We ran r²SCAN on SeZn (R3m, rhombohedral) ((0001) in-plane biaxial strain of +1.5%) and found that its hole mass (harmonic mean over directions) is 0.303 m_e, its energy relative to the unstrained cell is 3.994 meV/atom and its mean in-plane stress, positive in tension is 1.919 GPa. Measurements on unstrained SeZn (zincblende, F-43m) find a hole mass of 0.6 m_e (300 K).
We ran DFT-LDA on C₁₄H₉I (Pnma, orthorhombic) (external pressure of 3 GPa) (remark: doubtful) and found that its hole mass (harmonic mean over directions) is 2.065 m_e.
When Cs2NaInCl6 (Fm-3m) is calculated with PBEsol+U+D3(BJ) (remark: doubtful), the hole mass (harmonic mean over directions) is 1.460 m_e.
We ran r²SCAN on K₄O₄Ru (C2/m, monoclinic) (remark: doubtful) and found that its hole mass (harmonic mean over directions) is 7.885 m_e.
We ran MS0 on Cs₂O₈SrTe₂ (R3̄m, rhombohedral) (remark: doubtful) and found that its hole mass (harmonic mean over directions) is 8.249 m_e.
We ran rVV10 on C₄Cl₆ (C2/m, monoclinic) and found that its hole mass (harmonic mean over directions) is 1.894 m_e.
When GaO₆Y₃ (Cmc2₁, orthorhombic) ((001) in-plane biaxial strain of +2%) is calculated with HSE (remark: doubtful), the hole mass (harmonic mean over directions) is 1.670 m_e.
We ran r²SCAN on CdS₆Zn₅ (R3, rhombohedral) (uniaxial strain ∥ [112̄0]: +3%) and found that its hole mass (harmonic mean over directions) is 0.489 m_e, its energy relative to the unstrained cell is 4.759 meV/atom and its uniaxial stress, positive in tension is 2.591 GPa.
We ran r²SCAN on As₄CoP₄Rh₃ (P1, triclinic) and found that its hole mass (harmonic mean over directions) is 0.261 m_e.
We ran GLLB-SC on Al₂SSe₂ (I4₁md, tetragonal) (external pressure of 2 GPa) and found that its hole mass (harmonic mean over directions) is 0.511 m_e.
When Br₂I₂Rb₂Sn (I4/mmm, tetragonal) is calculated with GGA-PBEsol, the hole mass (harmonic mean over directions) is 0.131 m_e, the shear modulus (Hill average) is 5.74 GPa, the Young's modulus (Hill average) is 15.25 GPa, the elastic constant C11 is 38.61 GPa and the elastic constant C12 is 4.63 GPa.
We ran HSE06+D3 on C30H18 (P21/c) (at 6 GPa) (remark: doubtful) and found that its hole mass (harmonic mean over directions) is 0.745 m_e.
We ran DFT-LDA on GeHfLiRh (F4̄3m, cubic) (remark: doubtful) and found that its hole mass (harmonic mean over directions) is 0.869 m_e.
We ran r²SCAN+rVV10 on NiTa2Cl12 (P-1) (remark: doubtful) and found that its hole mass (harmonic mean over directions) is 3.659 m_e.
When GaO₈Pb₄Ta (Cmmm, orthorhombic) (external pressure of 4 GPa) is calculated with GGA-PBEsol, the hole mass (harmonic mean over directions) is 0.420 m_e.
We ran HSE06+D3(BJ) on OSn (Pmn2₁, orthorhombic) (remark: doubtful) and found that its hole mass (harmonic mean over directions) is 0.677 m_e.
When AlInN₈Sc₆ (C2/m, monoclinic) is calculated with GGA-PBEsol, the hole mass (harmonic mean over directions) is 0.355 m_e.
We ran LAK on Br₅ClCs₂Zr (I4mm, tetragonal) (remark: doubtful) and found that its hole mass (harmonic mean over directions) is 1.380 m_e.
We ran r²SCAN+D3(BJ) on C₃H₂₀N₄Se₁₀ (Fmm2, orthorhombic) (remark: doubtful) and found that its hole mass (harmonic mean over directions) is 2.728 m_e.
We ran PBEsol+U on LaMnO₆Sb (P312, trigonal) (remark: doubtful) and found that its hole mass (harmonic mean over directions) is 3.625 m_e.
We ran MS1 on AgCl₆LiPb₂ (R3, rhombohedral) (remark: doubtful) and found that its hole mass (harmonic mean over directions) is 6.261 m_e.
When Ba₂CaMoO₆ (C2/m, monoclinic) is calculated with GGA-PBEsol (remark: doubtful: two programs disagree under PBEsol), the hole mass (harmonic mean over directions) is 4.585 m_e.
We ran r²SCAN+D3(BJ) on C₄Te₆ (P2₁/c, monoclinic) (remark: doubtful) and found that its hole mass (harmonic mean over directions) is 1.238 m_e.
When C₁₈H₈N₄O₂ (C2/m, monoclinic) is calculated with HSE06+D3 (remark: doubtful), the hole mass (harmonic mean over directions) is 1.843 m_e.
We ran r²SCAN on S₄Sr₃Zn (P4/mmm, tetragonal) and found that its hole mass (harmonic mean over directions) is 0.834 m_e.
When Ca₂O₈SnTi₂ (C2/m, monoclinic) (uniaxial strain ∥ [001]: +3%) is calculated with HSE (remark: doubtful), the hole mass (harmonic mean over directions) is 2.573 m_e.
We ran GGA-PBEsol on Li₂O (P4₂/mnm, tetragonal) and found that its hole mass (harmonic mean over directions) is 1.577 m_e, its shear modulus (Hill average) is 29.91 GPa, its Young's modulus (Hill average) is 78.49 GPa, its elastic constant C11 is 77.51 GPa and its elastic constant C12 is 73.11 GPa. Measurements on Li2O (Fm-3m) find a Young's modulus of 140 GPa (ceramic).
We ran GAM on KIn2GaI4 (P2/m) (remark: doubtful) and found that its hole mass (harmonic mean over directions) is 0.420 m_e.
We ran DFT-LDA on Br₂Yb (P3̄m1, trigonal) (remark: doubtful) and found that its hole mass (harmonic mean over directions) is 7.218 m_e.
We ran SCAN+rVV10 on CaSrSc4O8 (P-31m) (remark: doubtful) and found that its hole mass (harmonic mean over directions) is 2.698 m_e.
We ran GAM on NiO₃Zr (R3̄, rhombohedral) (remark: doubtful) and found that its hole mass (harmonic mean over directions) is 6.960 m_e.
We ran AK13 on S (P2₁/c, monoclinic) (external pressure of 8 GPa) and found that its hole mass (harmonic mean over directions) is 1.256 m_e.